Calculated properties

Calculations on Zn6In2N (space group Fm-3m) with HISS (remark: without LO-TO splitting) yield a highest optical phonon frequency at Γ of 248 1/cm.

Calculations on InCu2Sb2 (space group #164) with DFT-HSE06 yield a density of states within about 0.2 eV of the Fermi energy of 0.316 states/eV per atom.

Calculations on Ni5GeAl (space group #123) with DFT-HSE06 (remark: doubtful: it relaxed to a cell whose proportions differ from the given one's by over 8%) yield a minimum optical phonon frequency ω_min at the Γ point (imaginary modes negative) of 95.71 1/cm.

With PET-OMat-S (machine-learned potential), we obtain for TaTl3Se4 (space group #217) (on the lattice of Tl3TaS4) a minimum optical phonon frequency ω_min at the Γ point (imaginary modes negative) of 24.16 1/cm.

With DFT-PBEsol, we obtain for In3Rh2 (space group #164) an atomic volume of 18.9 Å^3/atom.

Calculations on ZrTe (space group #129) (+2.4% biaxial strain in the (001) plane) with PET-OMAD-S+D3(BJ) (machine-learned potential) yield a minimum optical phonon frequency ω_min at the Γ point (imaginary modes negative) of 72.86 1/cm.

Calculations on Sc4Te7Se (space group #8) with BEEF-vdW yield a calculated energy gap of 0.00 eV.

With SG4, we obtain for SrMgAgSi2 (space group I-4m2) an atomic volume of 20.4 Å^3/atom.

Calculations on Ag3Si (space group P63/mmc) with DFT-HSE06 yield a calculated energy gap of 0.00 eV.

With MACE-MPA-0 (machine-learned potential), we obtain for Al3InP3As (space group #6) a formation energy from the elements of -0.49 eV per atom.

Calculations on RbKGeAs2 (space group #46) with DFT-PBEsol yield a formation energy from the elements of -0.38 eV per atom.

Calculations on L12 Ir3Ti (space group #221) with DFT-HSE06 yield a density of states within about 0.2 eV of the Fermi energy of 0.427 states/eV per atom and an average band velocity magnitude at E_F of 6.576 10⁵ m/s.

With DFT-r2SCAN, we obtain for Al2TeSe4 (space group #87) (-2% uniaxial strain along [110]) an atomic volume of 26.5 Å^3/atom.

With optB88-vdW, we obtain for AlB2-type BaGa2 (space group P6/mmm) an atomic volume of 28.9 Å^3/atom.

With PBEsol+SOC, we obtain for ZnNiCoFeN (space group #47) a density of states within about 0.4 eV of the Fermi energy of 0.959 states/eV per atom, a highest spin moment of any atom of 2.062 Bohr magnetons and a largest absolute orbital contribution to an atom's magnetic moment of 0.021 Bohr magnetons.

Calculations on Pt2LaCaAs2 (space group #164) with SevenNet-0 (machine-learned potential) yield a minimum optical phonon frequency ω_min at the Γ point (imaginary modes negative) of 45.55 1/cm.